Calculated properties

| Compound | System | Method | Remark | Result |
|---|---|---|---|---|
| amorphous SiO₂ surface with an OH density of 4.1 nm⁻² | reaction O-H* + Hf(NMe2)4 → O-Hf(NMe2)3* + HNMe2 (Hf(NMe2)4 = tetrakis(dimethylamido)hafnium) at a full inhibitor layer of tris(dimethylamino)(methyl)silane (bound by SiMe(NMe2)3 + H* → SiC5H15N2* + C2H7N; 1.4 per nm²), surface cell area 1.45 nm², p = 10 Pa | transition-state theory on ωB97M-V//r2SCAN+rVV10 | not checked against measurements; one patch of a glass that a learned potential made; the slab has a lower form; with estimated vibrations | Arrhenius activation energy at 250 °C, relative to the adsorbed state 0.52 eV; log10(k/s⁻¹) from the adsorbed state at 250 °C 4.6; log10 of the reverse rate constant in s⁻¹ at 250 °C 4.1; log10 of the reaction probability per surface collision at 250 °C -5.6 |
| NH₂/NH-terminated amorphous Si₃N₄ (4.3 NH₂/nm², 4.3 NH/nm²) | reaction [C5H7O2]* + WCl5 → Cl* + [C5H7O2]WCl4 at a full inhibitor layer of acetylacetone (enol) (bound by Hacac + NH2* → C5H7O2* + NH3; 3.4 per nm²), surface cell area 1.16 nm², p = 10 Pa | transition-state theory on rev-vdW-DF2//r2SCAN+rVV10 | not checked against measurements; a higher saddle may lie on the way; from a constrained structure, not a true saddle; its edge-sharing tetrahedra may be unusually reactive; one patch of a glass that a learned potential made; the slab has a lower form; with estimated vibrations | Arrhenius activation energy at 400 °C, relative to the adsorbed state 4.15 eV; log10(k/s⁻¹) from the adsorbed state at 400 °C -17.8; log10 of the reverse rate constant in s⁻¹ at 400 °C -5.5; log10 of the reaction probability per surface collision at 400 °C -25.2 |
| amorphous Al₂O₃ surface with an OH density of 7.2 nm⁻² | reaction O-H* + MoOF4 → O-MoOF3* + HF at a full inhibitor layer of (dimethylamino)trimethylsilane (bound by SiMe3(NMe2) + H* → SiC3H9* + C2H7N; 2.7 per nm²), surface cell area 1.11 nm², p = 10 Pa | transition-state theory on r2SCAN+rVV10 | not checked against measurements; one patch of a glass that a learned potential made; the slab has a lower form; with estimated vibrations | Arrhenius activation energy at 400 °C, relative to the adsorbed state 1.11 eV; log10 A (s⁻¹), reaction from the adsorbed state, 400 °C 13.2; log10(k/s⁻¹) from the adsorbed state at 400 °C 5.0; log10 of the reverse rate constant in s⁻¹ at 400 °C 9.4; activation energy from the local Arrhenius slope for gaseous product desorption at 400 °C 0.24 eV; lg(A/s⁻¹), desorption of the gaseous product, T = 400 °C 14.2 |
| pristine amorphous HfO₂ | reaction [C4H9S]* + MoO2Cl2 → Cl* + [C4H9S]MoO2Cl at a full inhibitor layer of butanethiol (bound by BuSH → C4H9S* + H*; 0.8 per nm²), surface cell area 1.19 nm², p = 10 Pa | transition-state theory on r2SCAN+rVV10 | not checked against measurements; an unconfirmed saddle; one patch of a glass that a learned potential made; with estimated vibrations | Arrhenius activation energy at 400 °C, relative to the adsorbed state 1.41 eV; log10 A (s⁻¹), reaction from the adsorbed state, 400 °C 13.2; log10(k/s⁻¹) from the adsorbed state at 400 °C 2.7; log10 of the reaction probability per surface collision at 400 °C 0.0 |
| bare Ru(0001) slab | reaction Hf(NMe2)4 → C8H23HfN4* + H* (by C-H scission; Hf(NMe2)4 = tetrakis(dimethylamido)hafnium) at a full inhibitor layer of methanethiol (bound by MeSH → CH3S* + ½ H2; 6.3 per nm²), surface cell area 1.57 nm², p = 10 Pa | transition-state theory on r2SCAN+rVV10 | not checked against measurements; with estimated vibrations | Arrhenius activation energy at 250 °C, relative to the adsorbed state 1.48 eV; log10 A (s⁻¹), reaction from the adsorbed state, 250 °C 8.6; log10(k/s⁻¹) from the adsorbed state at 250 °C -5.6; log10 of the reverse rate constant in s⁻¹ at 250 °C 5.8; log10 of the reaction probability per surface collision at 250 °C -18.8 |
| bare Cu(111) | reaction Hthd → thd* + H* (by O-H scission; Hthd = 2,2,6,6-tetramethyl-3,5-heptanedione (enol)), 1.48 nm² cell, gas at 10 Pa | transition-state theory on optB88-vdW//r2SCAN+rVV10 | r2SCAN+rVV10 missed its lab check on sticking probabilities | Arrhenius activation energy at 250 °C, relative to the adsorbed state 1.01 eV; log10(k/s⁻¹) from the adsorbed state at 250 °C 3.4; log10 of the reverse rate constant in s⁻¹ at 250 °C 4.5; log10 of the reaction probability per surface collision at 250 °C -5.3 |